Computed values

When Au1 Cu1 La2 Mg4 (space group Amm2, no. 38) is calculated with r2SCAN meta-GGA, the R(450 nm) is 66 %, the R(550 nm) is 67 %, the R(633 nm) is 67 % and the R(650 nm) is 67 %. When Al2 Cu2 La3 (space group Immm, no. 71) is calculated with r2SCAN meta-GGA, the R(450 nm) is 54 %, the R(550 nm) is 58 %, the R(633 nm) is 59 % and the R(650 nm) is 60 %. We ran r2SCAN+rVV10 on B1 Eu1 Ru1 (space group P4/nmm, no. 129) and found that its R(450 nm) is 35 %, its R(550 nm) is 33 %, its R(633 nm) is 29 % and its R(650 nm) is 30 %. When Ga4 In5 Sn2 (space group C2/m, no. 12) is calculated with r2SCAN meta-GGA, the R(450 nm) is 84 %, the R(550 nm) is 84 %, the R(633 nm) is 84 % and the R(650 nm) is 84 %.